DFT results

HSE06 on r2SCAN geometries run on amorphous form of InGaZnO4, O atom (bonded to 1 In, 1 Ga and 1 Zn; 2.63 Å from the defect) at interstitial H (charge -1; as H on metal; nearest metals Ga at 1.6 Å, Zn at 1.8 Å, Zn at 2.9 Å, Ga at 3.1 Å and Zn at 3.5 Å) (remark: such values missed their lab check; a learned potential made the glass; usually not the lowest form at this charge; includes a lasting rearrangement of the glass) finished: ¹⁷O quadrupole coupling C_Q (eQV_zz/h) = 4.53 MHz